With r2SCAN + SOC, we obtain for holes in ordered Sn0.8Ge0.2Te (space group I4) (remark: The undoped crystal's own electrons and holes change the coefficient by 10 μV/K or more up to 10¹⁹ per cm³ at 600 K and up to 10²⁰ at 900 K, and the second set's often at heavier doping and lower temperature too. Those values hang on the gap, and on giving electrons and holes the same relaxation time. r2SCAN usually makes a gap too narrow. HSE06 gives these bands a gap of 0.35 eV) a thermopower at 900 K for a doping level of 1e+18 cm⁻³ of 69 μV K⁻¹, a thermopower at 900 K for a doping level of 1e+19 cm⁻³ of 146 μV K⁻¹, a thermopower at 900 K for a doping level of 1e+20 cm⁻³ of 221 μV K⁻¹ and a thermopower at 900 K for a doping level of 1e+21 cm⁻³ of 89 μV K⁻¹.

With r²SCAN, we obtain for Y3Si5 (yttrium silicide) (space group Fdd2) an energy of the highest-frequency phonon mode of 51 meV.